Formula  Space group  Method  Volume [Å³/atom]
rhombohedral cadmium gallium bismuth oxide (Cd2GaBiO6)  R3  MACE-MPA-0 (machine-learned potential)  12.8